First-principles data

With HSE06 on r²SCAN geometries, we obtain for a Zn atom (bonded to 4 O at 1.91 to 2.13 Å) in glassy InGaZnO4 (defect-free, melt-quenched sample 2) (remark: such values missed their lab check; a learned potential made the glass) a quadrupole coupling C_Q of ⁶⁷Zn of 33.4 MHz.